Q: What does r²SCAN give for CaAuAl [P-62m]?
A: The mean Bader charge (Ca) is 1.38 e, the mean Bader charge (Au) is -2.30 e and the mean Bader charge (Al) is 0.92 e.